Computed values

| Compound | Symmetry | Theory | Remark | Formation energy [eV atom⁻¹] |
|---|---|---|---|---|
| ordered Cd0.5Zn0.5Te | P3m1 | TM | doubtful: the cell isn't fully relaxed | -0.32 |
| RbScO2 | P4/nmm | DFT-r2SCAN | - | -2.95 |